## SnGe$_7$Si$_4$ (space group P3m1, No. 156), neutral $\mathrm{Ge_{Si}}$ center (site 1 of 4), 36 atoms per supercell, pure elements as reference
DFT-LDA results
remark: doubtful: it includes the strain energy of another functional's geometry
ΔE$_f$: -0.12 eV

## SrMn$_2$P$_2$ (space group P-3m1, No. 164), neutral $\mathrm{V_{P}}$ center, 30 atoms per supercell, pure elements as reference
PET-OMat-S (machine-learned potential) results
ΔE$_f$: 3.90 eV

## In3GaSe2S2 (space group R3m), neutral S-on-Ga antisite, under +2.4% of biaxial strain in the (0001) plane (on the ordered crystal's own axes), 32-atom cell, from the pure elements
DFT-LDA results
remark: doubtful: it includes the strain energy of another functional's geometry
ΔE$_f$: 1.61 eV

## SnSiGe$_2$ (space group R3m, No. 160), neutral $\mathrm{Ge_{Si}}$ center (site 1 of 2), 32 atoms per supercell, pure elements as reference
DFT (PBEsol) results
remark: doubtful: it includes the strain energy of another functional's geometry
ΔE$_f$: -0.07 eV

## TiAgZn$_3$P$_4$ (space group P-43m, No. 215), neutral $\mathrm{V_{Ti}}$ center, 36 atoms per supercell, pure elements as reference
PET-OMat-S (machine-learned potential) results
ΔE$_f$: 4.62 eV

## TiSiO$_4$ (space group F-43m, No. 216), neutral $\mathrm{V_{O}}$ center, 24 atoms per supercell, pure elements as reference
DFT-LDA results
remark: doubtful: it includes the strain energy of another functional's geometry
ΔE$_f$: 6.38 eV

## Ga4TeSe3 (space group P3m1), neutral Te-on-Se antisite (site 3 of 3), 32-atom cell, from the pure elements
PET-OMat-S (machine-learned potential) results
remark: doubtful: it includes the strain energy of another functional's geometry
ΔE$_f$: 0.59 eV

## Ag5O6I (space group R-3c), neutral I-on-Ag antisite (6-fold site), 24-atom cell, from the pure elements
DFT (PBEsol) results
ΔE$_f$: 0.38 eV

## GeSiS$_4$ (space group I-4, No. 82), neutral $\mathrm{Si_{i}}$ center, 30 atoms per supercell, pure elements as reference
vdW-DF-cx results
remark: doubtful: it includes the strain energy of another functional's geometry
ΔE$_f$: 1.61 eV

## Bi$_4$O$_4$Cl$_3$Br (space group Amm2, No. 38), neutral $\mathrm{Bi_{i}}$ center, 24 atoms per supercell, pure elements as reference
DFT (PBE) results
ΔE$_f$: 3.07 eV

## ZrNi$_4$Zn (space group F-43m, No. 216), neutral $\mathrm{V_{Ni}}$ center, 24 atoms per supercell, pure elements as reference
DFT (PBEsol) results
ΔE$_f$: 1.65 eV

## beta-Si$_3$N$_4$, neutral $\mathrm{V_{Si}}$ center, supercell of 28 atoms, under nitrogen-rich conditions
DFT (PBE) results
ΔE$_f$: 8.71 eV

## InCu$_7$O$_4$ (space group C2/m, No. 12), neutral $\mathrm{V_{Cu}}$ center (site 4 of 4), 24 atoms per supercell, pure elements as reference
DFT-LDA results
remark: doubtful: it includes the strain energy of another functional's geometry
ΔE$_f$: 0.65 eV

## Si$_4$Ge$_3$Sn (space group P3m1, No. 156), neutral $\mathrm{V_{Si}}$ center (next to 4 Si), 32 atoms per supercell, pure elements as reference
DFT (PBE) results
ΔE$_f$: 2.95 eV

## BaSc$_4$Si$_3$ (space group P4/mmm, No. 123), neutral $\mathrm{V_{Sc}}$ center, 32 atoms per supercell, pure elements as reference
PET-OMAD-S (machine-learned potential) results
ΔE$_f$: 1.98 eV

## GaN, neutral $\mathrm{V_{Ga}}$ center, supercell of 36 atoms, under nitrogen-rich conditions
PET-OMat-S (machine-learned potential) results
ΔE$_f$: 6.19 eV

## SiGe$_5$N$_8$ (space group Pm, No. 6), neutral $\mathrm{V_{Ge}}$ center (site 4 of 5), 28 atoms per supercell, pure elements as reference
r2SCAN meta-GGA results
remark: doubtful: it includes the strain energy of another functional's geometry
ΔE$_f$: 9.38 eV

## Zn$_4$GeSiO$_8$ (space group I-4, No. 82), neutral $\mathrm{O_{i}}$ center, 42 atoms per supercell, pure elements as reference
DFT (PBE) results
ΔE$_f$: 1.95 eV

## GeBiSbS$_4$ (space group R3m, No. 160), neutral $\mathrm{V_{Ge}}$ center, 28 atoms per supercell, pure elements as reference
MACE-MPA-0 (machine-learned potential) results
remark: doubtful: it includes the strain energy of another functional's geometry
ΔE$_f$: 0.50 eV

## LiGeNbO5 (space group Pnma), neutral O vacancy (site 1 of 4), 32-atom cell, from the pure elements
MACE-MPA-0+D3(BJ) (machine-learned potential) results
ΔE$_f$: 3.78 eV

## Ge (space group P-3m1, No. 164), neutral $\mathrm{H_{i}}$ center, in-plane strain: -2% biaxial, plane: (0001), cell size: 36 atoms, μ$_i$ = μ$_i$(pure element)
DFT-LDA results
remark: doubtful
ΔE$_f$: 1.18 eV

## Ga$_2$NAs (space group P-4m2, No. 115), neutral $\mathrm{V_{As}}$ center, 32 atoms per supercell, pure elements as reference
PBE+D3 results
remark: doubtful: it includes the strain energy of another functional's geometry
ΔE$_f$: -0.59 eV

## TiTaNbO$_6$ (space group C2/m, No. 12), neutral $\mathrm{Nb_{Ta}}$ center (site 1 of 2), 36 atoms per supercell, pure elements as reference
PET-MAD-S 1.6 (machine-learned potential) results
ΔE$_f$: 0.52 eV

## WMoSe2Te2 (space group P-6m2), neutral Mo-on-W antisite, under -0.75% of biaxial strain in the (0001) plane (on the ordered crystal's own axes), 24-atom cell, from the pure elements
r²SCAN+rVV10 results
remark: doubtful: it includes the strain energy of another functional's geometry
ΔE$_f$: -0.68 eV

## WMoS$_3$Se (space group P3m1, No. 156), neutral $\mathrm{Se_{Mo}}$ center, 24 atoms per supercell, pure elements as reference
DFT (PBE) results
remark: doubtful: it includes the strain energy of another functional's geometry
ΔE$_f$: 6.22 eV

## CrSeTe (space group P3m1, No. 156), neutral $\mathrm{Se_{Te}}$ center, 27 atoms per supercell, pure elements as reference
DFT-LDA results
remark: doubtful: it includes the strain energy of another functional's geometry
ΔE$_f$: -0.32 eV

## rhombohedral ZnIn$_2$S$_4$, neutral $\mathrm{V_{S}}$ center (next to 3 In and 1 Zn), 28 atoms per supercell, pure elements as reference
r²SCAN+D3(BJ) results
ΔE$_f$: 2.27 eV

## Nb$_2$MoN$_3$ (space group P-6m2, No. 187), neutral $\mathrm{Nb_{Mo}}$ center, 24 atoms per supercell, pure elements as reference
DFT (PBEsol) results
ΔE$_f$: -2.10 eV

## Na2CuTiS4 (space group P-6m2), neutral Cu-on-S antisite (next to 3 Cu), 32-atom cell, from the pure elements
MACE-MPA-0 (machine-learned potential) results
ΔE$_f$: 2.26 eV

## SnC (space group P63mc), neutral Cu interstitial, 32-atom cell, C-rich
DFT (PBEsol) results
remark: doubtful: it includes the strain energy of another functional's geometry
ΔE$_f$: 3.35 eV

## In$_2$GaAlP$_4$ (space group Pmm2, No. 25), neutral $\mathrm{Ga_{i}}$ center, 32 atoms per supercell, pure elements as reference
DFT (PBEsol) results
ΔE$_f$: 2.93 eV

## macedonite (PbTiO$_3$), neutral $\mathrm{V_{Ti}}$ center, 30 atoms per supercell, pure elements as reference
PET-OMat-S (machine-learned potential) results
remark: doubtful: it relaxed to a cell whose proportions differ from the given one's by over 8%
ΔE$_f$: 12.46 eV